## beta-silicon nitride (P6$_{3}$/m), Na in an interstitial position (Na$_{i}$), in the q = +1 charge state
DFT (PBEsol) results
remark: rough, as an atom is too loosely held to be harmonic
on-site force constant of Na along the softest direction: 0.4 eV/Å²
intermediate principal on-site spring constant k$_{mid}$ of sodium: 6.5 eV/Å²
largest eigenvalue of the on-site force-constant matrix of Na: 6.5 eV/Å²